tetragonal Mn5Pt3 [P4/mmm] by GGA-PBEsol (remark: doubtful) => density ρ 13.23 g/cm³, average nearest-neighbor distance 2.636 Å, cell parameter a 5.441 Å, unit-cell parameter c 3.645 Å, average distance from the Mn site to its 12 nearest neighbors 2.670 Å